First-principles data

DFT-r2SCAN run on CdSe in P42/mnm finished: energy of formation = -0.7 eV/atom; vs experimental value: CdSe (hexagonal, P63mc): formation enthalpy = -144.8 kJ/mol (298 K)
DFT-PBEsol run on BaRhPtIn2 in P4/nmm, neutral Rh vacancy, 30-atom cell, from the pure elements finished: defect formation energy = 0.5 eV